Computed values

Within r2SCAN+rVV10, ZrO<sub>2</sub>:Ce (Pca2₁, Ce on 6.25% of cation sites) (epitaxially strained to the (111) plane of the polar phase at +2% biaxial strain, in its own lowest-energy orientation, single Zr<sub>30</sub>Ce<sub>2</sub>O<sub>64</sub> SQS) is found to have an average Bader charge of Ce of 2.42 e, an average Bader charge of Zr of 2.69 e and an average Bader charge of O of -1.34 e.

Within r2SCAN+rVV10, HfO<sub>2</sub>:Ce (Pca2₁, Ce on 6.25% of cation sites) ((001) film, +1% biaxial strain, one Hf<sub>30</sub>Ce<sub>2</sub>O<sub>64</sub> SQS) is found to have an average Bader charge of Ce of 2.42 e, an average Bader charge of Hf of 2.73 e and an average Bader charge of O of -1.36 e.

Within r2SCAN+rVV10, tetragonal (P42/nmc) ZrO<sub>2</sub> with Ce on 12.5% of the cation sites, the dopants occupying adjacent cation planes in turn, normal to the c axis of the polar phase (Zr<sub>28</sub>Ce<sub>4</sub>O<sub>64</sub> cell at its equilibrium lattice parameters) is found to have an average Bader charge of Ce of 2.42 e, an average Bader charge of Zr of 2.69 e and an average Bader charge of O of -1.33 e.

P21/c Hf<sub>0.5</sub>Zr<sub>0.5</sub>O<sub>2</sub> with 6.25% of the cations replaced by Ce (epitaxially strained to the (111) plane of the polar phase at +2% biaxial strain, in its own lowest-energy orientation, single Hf<sub>15</sub>Zr<sub>15</sub>Ce<sub>2</sub>O<sub>64</sub> SQS) was studied in r2SCAN+rVV10, where its average Bader charge of Ce equals 2.40 e, its average Bader charge of Hf equals 2.72 e, its average Bader charge of Zr equals 2.68 e and its average Bader charge of O equals -1.34 e.